{"formula": "NaDyCu6O8", "sg": "Pm-3, no. 200", "xc": "r2SCAN+U, with PBEsol+U's ε∞", "static permittivity": 14}
{"formula": "Ca2ErTaO6", "sg": "P2_1/c, no. 14", "xc": "r2SCAN", "static permittivity": 30, "lab value": "Ca(Er0.5Ta0.5)O3 (alloy, perovskite, P21/c): static permittivity 26 (ceramic, microwave frequency)"}
{"formula": "Gd2MgHfO6", "sg": "P2_1/m, no. 11", "xc": "r2SCAN, with HSE06's ε∞", "static permittivity": 23}
{"formula": "orthorhombic Gd2TiO5", "xc": "HSE06", "static permittivity": 16}